crystal; space group; system; method; result
SrBaH4; P4/mmm; (101) surface, 3.5 Å film; HSEsol; electron affinity χ 1.64 eV
orthorhombic PAsO4; #62; -; PBEsol+D3(BJ); computed minimum direct energy gap 4.910 eV